[r2SCAN+U] PbCdNiO4 [Imma]: energy above hull = 3 meV/atom, density = 7.90 g/cm³, formation energy with spin-orbit coupling = -1.180 eV/atom